compound & system & functional & remark & activation barrier for diffusion [eV] \\
\hline
added fluorine atom in amorphous TaC & average over simulation cells, zero-point energy not included & PBEsol on rescaled r2SCAN geometries & not checked against measurements; a site's energy may be too low, if the glass itself settled; a most stable site has a host atom moved to another place, and a lower one may have been missed; an unconverged hop may be higher; leaves out a cell with no converged saddle; for H in metallic glasses such barriers are mostly above the measured ones; a learned potential made the glass & 3.38 \\
an extra B atom in amorphous WN & in one cell, at the highest saddle of the easiest endless path, with nearby atoms N 1.48, N 1.50, W 2.14, W 2.31, W 2.60 Å away, without zero-point energy & RPBE on rescaled r2SCAN geometries & not checked against measurements; a most stable site has a host atom moved to another place, and a lower one may have been missed; for H in metallic glasses such barriers are mostly above the measured ones; a learned potential made the glass & 2.55 \\